{"compound": "YSI", "space_group": "Pmmn", "method": "DD-r²SCANH with spin-orbit coupling", "theoretical VBM–CBM gap [eV]": 4.15}
{"compound": "K3AuSO4", "space_group": "P-43m", "method": "HSE", "theoretical lowest direct bandgap [eV]": 4.22}
{"compound": "SrGaH5", "space_group": "P4/nmm", "method": "r²SCAN+rVV10", "atomic volume [Å3/atom]": 12.4}
{"compound": "Fe4ZnB4", "space_group": "Pmmn", "method": "PBEsol, Reuss's bound at 300 K", "Reuss-averaged bulk modulus at 300 K (PBEsol) [GPa]": 197.5}
{"compound": "rock-salt ScSe", "space_group": "Fm-3m", "method": "r²SCAN", "plasma energy ħω_p (r2SCAN) [eV]": 6.01, "r2SCAN resistivity of a square wire of width 8 nm at 300 K [μΩ·cm]": 72.3, "r2SCAN electron-phonon resistivity at 77 K in the Ziman approximation [μΩ·cm]": 14.24, "phonon-limited (1/ρ)(dρ/dT) at T = 300 K from r2SCAN [% per K]": 0.34, "τ_Drude (300 K, r2SCAN) [fs]": 2.1, "r2SCAN electrical resistivity anisotropy ratio (max/min)": 1}
{"compound": "CsVF6", "space_group": "R-3", "method": "r²SCAN", "net magnetization [Bohr magnetons per atom]": 0.00}
{"compound": "Hg3Pb4", "space_group": "I-43d", "method": "a learned potential, at 300 K with vibrations, on a structure that the potential relaxed and DFT didn't", "volume at 300 K from a machine-learned potential including vibrational effects [Å3/atom]": 28.17}
{"compound": "Rb2GeF6", "space_group": "P-3m1", "method": "r²SCAN", "crystallographic density Dx [g/cm3]": 4.23, "cohesive energy of the solid [eV atom⁻¹]": 4.19}
{"compound": "Pt4Al5Si3", "space_group": "P-43m", "method": "GGA-PBEsol", "crystallographic density Dx [g/cm3]": 8.44, "DOS at the Fermi level [per eV per atom]": 0.35}
{"compound": "NaSbTe2", "space_group": "R-3m", "system": "temperature: 300, carriers: holes, doping: 19", "method": "phonons at Γ and the response to a field (r²SCAN+rVV10)", "ε_static as supplied to AMSET": 66.3, "effective polar optical phonon energy [meV]": 20}
{"compound": "BaCeF6", "space_group": "R-3", "method": "r²SCAN", "crystallographic density Dx [g/cm3]": 5.32, "decomposition energy ΔEd (compound minus competing phases) [meV atom⁻¹]": 60, "cohesive energy of the solid [eV atom⁻¹]": 5.47, "expt.": "BaCeF6 (hexagonal): density = 5.7 g/cm³ (experimental density)"}
{"compound": "NaCdF3", "space_group": "R3c", "system": "gap: HSE06", "method": "the Bethe-Salpeter equation (on r²SCAN's bands)", "Bethe-Salpeter binding energy Eb of the first singlet exciton [eV]": 1.322, "energy offset ΔE of the lowest optically bright exciton from the lowest singlet state [meV]": 850, "E(S1) − E(T1) [meV]": 156.0}
{"compound": "Cs8Hf4AsF21", "space_group": "C2/m", "method": "r²SCAN", "net magnetization [Bohr magnetons per atom]": 0.00}
{"compound": "Sc2ZrSb2Te", "space_group": "P63/mmc", "method": "r²SCAN", "net magnetization [Bohr magnetons per atom]": 0.00}
{"compound": "KH4ClF4", "space_group": "P2", "method": "HSE", "theoretical lowest direct bandgap [eV]": 7.44}
{"compound": "Cu3FeS8", "space_group": "R-3", "method": "r²SCAN", "net magnetization [Bohr magnetons per atom]": 0.00}
{"compound": "CaCu5", "space_group": "P6/mmm", "method": "r²SCAN", "solar absorptance of a flat surface [%]": 27, "quasi-static Q_LSPR (−ε1/ε2) at 555 nm": 0.92, "555 nm reflectivity [%]": 64, "light transmittance τv of a layer of thickness 10 nm under daylight illumination [%]": 37, "555 nm reflectivity contrast between light polarizations [points]": 15, "ωp,mid/ωp,max (principal values)": 0.68}
{"compound": "LuNi5", "space_group": "P6/mmm", "method": "r²SCAN", "net magnetization [Bohr magnetons per atom]": 0.33}
{"compound": "TaMoSe3Cl", "space_group": "P3m1", "method": "r²SCAN+D4", "crystallographic density Dx [g/cm3]": 7.26, "decomposition energy ΔEd (compound minus competing phases) [meV atom⁻¹]": 20}
{"compound": "TlInI2", "space_group": "Amm2", "method": "HSE06+D3", "theoretical VBM–CBM gap [eV]": 1.86}
{"compound": "tetragonal LiNH2", "method": "r²SCAN, of the electrons alone, at long wavelengths", "index of refraction (n)": 1.612, "optical birefringence": 0.013}
{"compound": "PbBr2", "space_group": "P-62m", "method": "r²SCAN+rVV10", "net magnetization [Bohr magnetons per atom]": 0.00}
{"compound": "K3VO3S", "space_group": "P21/m", "method": "r²SCAN+rVV10", "ΔEf [eV atom⁻¹]": -2.19}
{"compound": "Mg4HgIn", "space_group": "Pmmm", "method": "r²SCAN", "net magnetization [Bohr magnetons per atom]": 0.00}
{"compound": "Zr2PdSb3", "space_group": "P-4m2", "method": "r²SCAN", "bulk resistivity at room temperature [μΩ·cm]": 40.5}
{"compound": "W4TcSiB2", "space_group": "I4/mcm", "method": "r²SCAN", "atomic volume [Å3/atom]": 12.4}
{"compound": "BaPb3Cl8", "space_group": "I4/mmm", "method": "r²SCAN+rVV10", "ΔEf [eV atom⁻¹]": -1.82}
{"compound": "SrSbF5", "space_group": "Pbcm", "method": "r²SCAN+rVV10 with independent particles and HSE06's gap, where absorption reaches 1 per μm", "remark": "by direct transitions alone, 0.32 eV above the indirect gap", "absorption onset (α = 1 μm⁻¹) [eV]": 6.49}
{"compound": "1T-SiTe2", "method": "r²SCAN+rVV10", "crystallographic density Dx [g/cm3]": 5.62, "decomposition energy ΔEd (compound minus competing phases) [meV atom⁻¹]": 122, "cohesive energy of the solid [eV atom⁻¹]": 3.24, "DOS at the Fermi level [per eV per atom]": 0.49, "expt.": "SiTe2 (phase not stated): density = 4.39 g/cm³"}
{"compound": "Nb5B3C", "space_group": "Cmcm", "method": "r²SCAN", "crystallographic density Dx [g/cm3]": 7.62, "decomposition energy ΔEd (compound minus competing phases) [meV atom⁻¹]": 85, "cohesive energy of the solid [eV atom⁻¹]": 7.16, "DOS at the Fermi level [per eV per atom]": 0.33}
{"compound": "cobaltite (CoAsS)", "method": "HSE", "theoretical VBM–CBM gap [eV]": 1.77, "expt.": "band gap = 0.6 eV (cobaltite, 298 K)"}
{"compound": "BaUO2F4", "space_group": "P-1", "method": "r²SCAN", "atomic volume [Å3/atom]": 15.4}